First-principles data

Calculations on Si on Ru's site in Ru2Si in Pnma (the 4c Ru site whose nearest neighbor is Si at 2.44 Å) with r2SCAN + defect scattering theory (remark: not checked against measurements) yield a direction-averaged residual resistivity per atomic percent in the dilute limit of 58.1 μΩ cm per at.%, a residual resistivity increase per at.% of defects along [100], dilute limit of 81.5 μΩ cm per at.%, a specific residual resistivity along the b axis (dilute limit) of 31.7 μΩ cm per at.% and a dilute-limit defect resistivity per at.% for current along c of 61.3 μΩ cm per at.%. With rev-vdW-DF2//r2SCAN+rVV10, we obtain for the reaction PH3 → PH2* + H* (with the H going to the surface's N or O, opening one of the surface's Si-N bonds) on a-Si₂N₂O with NH₂, OH and NH surface densities of 1.7, 3.4 and 3.4 nm⁻² (cell footprint 1.18 nm²) (remark: not checked against measurements; its edge-sharing tetrahedra may be unusually reactive; one patch of a glass that a learned potential made; the slab has a lower form) an energy change of reaction from isolated reactants to adsorbed products of 0.17 eV.